Simulation summary

* I2 Pb1 (space group P-3m1), (0001) face: r2SCAN+rVV10 semilocal electron affinity 3.70 eV, semilocal ionisation energy 6.16 eV
* gittinsite (CaZrSi2O7), (100) face: r2SCAN+rVV10 semilocal electron affinity 2.89 eV, semilocal ionisation energy 8.28 eV
* zircon-type YAsO4, (100) face: DFT (r2SCAN) semilocal electron affinity 3.32 eV, semilocal ionisation energy 8.19 eV
* I4 Pd4 Te3 (space group P-1), (011) face: r2SCAN+rVV10 semilocal electron affinity 4.90 eV, semilocal ionisation energy 5.65 eV
* 1T-SnSe2 (space group P-3m1), (0001) surface: r2SCAN+rVV10 semilocal electron affinity 5.40 eV, semilocal ionisation energy 6.03 eV; vs expt.: SnSe2 (P-3m1): electron affinity 5.18 eV (n-type)
* O4 Sn1 Zr1 (space group Cmmm), (100) face: r2SCAN+rVV10 semilocal electron affinity 4.91 eV, semilocal ionisation energy 7.76 eV
* O5 Pb2 W1 (space group C2/m), (110) face: r2SCAN+rVV10 (remark: about 1.0 eV more on a face of like energy) semilocal electron affinity 2.40 eV, semilocal ionisation energy 5.57 eV
* Bi1 F1 O6 Ta2 (space group Imma), (110) face: r2SCAN+rVV10 (remark: the crystal distorts in a learned potential) semilocal electron affinity 4.53 eV, semilocal ionisation energy 7.36 eV
* Ba2 O7 Si2 Zn1 (space group C2/c), (110) face: r2SCAN+rVV10 (remark: about 2.8 eV less on a face of like energy) semilocal electron affinity 2.04 eV, semilocal ionisation energy 6.79 eV
* Co1 La6 O12 (space group R-3), (21-31) face: r2SCAN+rVV10 (remark: the crystal distorts in a learned potential) semilocal electron affinity 5.22 eV, semilocal ionisation energy 5.43 eV
* Bi1 Fe1 Mg2 O6 (space group R3), (11-20) face: r2SCAN+rVV10 (remark: from the mean of two faces 0.3 eV apart; a learned potential puts a cut that couldn't be used 0.22 J/m² lower) semilocal electron affinity 4.99 eV, semilocal ionisation energy 6.21 eV
* Ca3 Pb1 Se4 (space group Pmmm), (010) face: r2SCAN+rVV10 (remark: from the mean of two faces 0.6 eV apart) semilocal electron affinity 2.42 eV, semilocal ionisation energy 4.59 eV
* Cs1 F3 O1 V1 (space group Pbam), (110) face: r2SCAN+rVV10 semilocal electron affinity 3.09 eV, semilocal ionisation energy 5.00 eV
* Br3 Cd1 Tl1 (space group Pnma), (001) face: DFT (r2SCAN) semilocal electron affinity 3.20 eV, semilocal ionisation energy 6.44 eV
* Ca3 O12 Ra1 Ti4 (space group I4mm), (100) face: r2SCAN+rVV10 (remark: from the mean of two faces 2.6 eV apart; about 1.2 eV more on a face of like energy; a learned potential puts a cut that couldn't be used 0.12 J/m² lower) semilocal electron affinity 2.49 eV, semilocal ionisation energy 5.08 eV
* Mg2GeO4 (space group Imma), (001) surface: r2SCAN+rVV10 semilocal electron affinity 3.33 eV, semilocal ionisation energy 7.11 eV